Calculated properties

When Ba₂AgGa₂ (C2/m, No. 12) is calculated with r²SCAN, the nearest neighbours (Ga–Ga) is 2.44 Å, the nearest neighbours (Ag–Ga) is 2.79 Å and the nearest neighbours (Ba–Ga) is 3.33 Å.

We ran r2SCAN shifted to the HSE06 gap on Ba2SrO3 (Immm) and found that its onset of direct absorption at 1 per μm is 3.83 eV, its theoretical onset above band gap is 0.29 eV, its onset of direct absorption at 10 per μm is 4.94 eV, its direct absorption at 589 nm is 0.00 per μm and its efficiency of an ideal solar cell 0.5 μm thick by direct absorption is 0.3 %.

We ran r²SCAN on Zr₂RhAl₃ (P6₃/mmc, No. 194) and found that its mean Bader basin volume (Zr) is 16.2 Å³, its mean Bader basin volume (Rh) is 29.5 Å³ and its mean Bader basin volume (Al) is 13.6 Å³.

We ran r2SCAN+rVV10 on Ba₃Pd₂As₃ (Cmcm, No. 63) and found that its interband ε2 (0.5 eV) is 12, its interband ε2 (0.75 eV) is 4.8, its interband ε2 (1 eV) is 5.7, its interband ε2 (1.25 eV) is 6.3, its interband ε2 (1.5 eV) is 11 and its interband ε2 (2 eV) is 10.

When KMnP4O12 (C2/m) is calculated with r2SCAN+U, the net moment is 0.00 μB/atom.

When NiAl2TeO6 (C2/c) is calculated with r2SCAN+U, the electron mass (along b) is 0.94 m_e, the electron mass (at 2° from c) is 1.9 m_e and the electron mass (at 2° from the normal to the bc plane) is 25 m_e.

We ran r2SCAN+rVV10 on Na₆Ge₂Se₇ (C2/c, No. 15) and found that its electrons per atom (filled shells, Ge 4s) is 1.3, its band centre from the valence band top (filled shells, Ge 4s) is -9.10 eV, its electrons per atom (filled shells, Ge 4p) is 2.3, its electrons per atom (filled shells, Se 4p) is 4.8 and its band centre from the valence band top (filled shells, Se 4p) is -1.45 eV.

We ran r²SCAN on Li₅TiP₃ (C2/c, No. 15) and found that its theoretical band gap is 0.86 eV.

We ran r2SCAN+rVV10 on Rb₃NpSe₄ (P2/c, No. 13) and found that its nearest neighbours (Np–Se) is 2.70 Å and its nearest neighbours (Rb–Se) is 3.28 Å.

When La₅RuPb₃ (P6₃/mcm, No. 193) is calculated with r²SCAN, the states at Fermi level with spin-orbit coupling is 0.76 per eV per atom.

We ran r²SCAN on Cu2Sb3 (R-3c) and found that its reflectance (450 nm) is 76 %, its reflectance (550 nm) is 80 %, its reflectance (633 nm) is 81 % and its reflectance (650 nm) is 81 %.

We ran r²SCAN on La₄Pd₅Au₂ (P2/m, No. 10) and found that its mean Bader basin volume (La) is 21.6 Å³, its mean Bader basin volume (Pd) is 23.5 Å³ and its mean Bader basin volume (Au) is 26.1 Å³.